formula	case	theory	remark	result
amorphous TiSi2O6	one Ar atom, at one cell's bottleneck, in a ring of 2 Ti, 4 Si and 6 O atoms, centred 1.86 Å from the nearest atom of the undisturbed glass, closest contact Ar to O 2.66 Å	r2SCAN on r2SCAN+rVV10 geometries	not checked against measurements; a learned potential made the glass	gas permeation barrier, taken as the maximum insertion energy along the easiest path through the glass with respect to the free gas 1.56 eV; activation energy for diffusion, from the most stable site to the top of the easiest path through the glass 1.61 eV
TiO2 glass	one N2 molecule, at one cell's bottleneck, in a ring of 7 Ti and 7 O atoms, centred 1.51 Å from the nearest atom of the undisturbed glass, closest contact N to Ti 2.21 Å	r2SCAN+rVV10	not checked against measurements; a learned potential made the glass; bonds of the glass change; a lower path may be missing	gas permeation barrier, taken as the maximum insertion energy along the easiest path through the glass with respect to the free gas 3.67 eV; activation energy for diffusion, from the most stable site to the top of the easiest path through the glass 2.61 eV; zero-point contribution to the permeation barrier 0.08 eV
Y2Si2O7 glass	one H2O molecule, at one cell's bottleneck, in a ring of 4 Y, 3 Si and 7 O atoms, centred 1.3 Å from the nearest atom of the undisturbed glass, closest contact H to O 1.39 Å	rev-vdW-DF2 on r2SCAN+rVV10 geometries	not checked against measurements; a learned potential made the glass; bonds of the glass change; for the intact gas, which may also react with the glass; one of the path's saddles is unconfirmed, so the barrier may be too low; a lower path may be missing; the top is approximate, as no saddle converged	gas permeation barrier, taken as the maximum insertion energy along the easiest path through the glass with respect to the free gas 1.02 eV; activation energy for diffusion, from the most stable site to the top of the easiest path through the glass 2.08 eV
SnO2 glass	one Kr atom, at one cell's bottleneck, in a ring of 5 Sn and 5 O atoms, centred 1.62 Å from the nearest atom of the undisturbed glass, closest contact Kr to O 2.47 Å	r2SCAN+rVV10	not checked against measurements; a learned potential made the glass; bonds of the glass change	gas permeation barrier, taken as the maximum insertion energy along the easiest path through the glass with respect to the free gas 4.99 eV; activation energy for diffusion, from the most stable site to the top of the easiest path through the glass 4.69 eV; zero-point contribution to the permeation barrier 0.02 eV
amorphous Hf2Si2O5N2	one Ar atom, at one cell's bottleneck, in a ring of 3 Hf, 1 Si, 3 N and 1 O atoms, centred 2.22 Å from the nearest atom of the undisturbed glass, closest contact Ar to N 2.50 Å	r2SCAN+rVV10	not checked against measurements; a learned potential made the glass	gas permeation barrier, taken as the maximum insertion energy along the easiest path through the glass with respect to the free gas 3.38 eV; activation energy for diffusion, from the most stable site to the top of the easiest path through the glass 3.22 eV; zero-point contribution to the permeation barrier 0.04 eV
organosilicate glass (SiCOH) with CH3/Si = 1 (Si22C22O33H66 model)	one Kr atom, at the bottleneck of one simulation cell, centered 1.68 Å from the nearest atom of the unperturbed glass, shortest guest–host contact Kr···H 2.71 Å	PBE0-D3(BJ) on r2SCAN+rVV10 geometries	not checked against measurements; the glass is a bond-switching model; the gas only turns or shifts at the saddle; the top is approximate, as no saddle converged	gas permeation barrier, taken as the maximum insertion energy along the easiest path through the glass with respect to the free gas 0.40 eV; activation energy for diffusion, from the most stable site to the top of the easiest path through the glass 0.59 eV
borosilicate glass with an atomic ratio B:Si = 4:15 (modeled as Si30B8O72)	one CO2 molecule, at one cell's bottleneck, in a ring of 8 Si, 2 B and 10 O atoms, centred 1.78 Å from the nearest atom of the undisturbed glass, closest contact C to O 2.39 Å	rev-vdW-DF2 on r2SCAN+rVV10 geometries	not checked against measurements; the glass is a bond-switching model	gas permeation barrier, taken as the maximum insertion energy along the easiest path through the glass with respect to the free gas 1.21 eV
ZrSiO4 glass	one triplet O2 molecule, at one cell's bottleneck, in a ring of 2 Zr, 3 Si and 5 O atoms, centred 1.89 Å from the nearest atom of the undisturbed glass, closest contact O to O 2.21 Å	r2SCAN on r2SCAN+rVV10 geometries	not checked against measurements; a learned potential made the glass; the search can miss sites where the gas takes an electron or reacts	gas permeation barrier, taken as the maximum insertion energy along the easiest path through the glass with respect to the free gas 2.38 eV; activation energy for diffusion, from the most stable site to the top of the easiest path through the glass 1.93 eV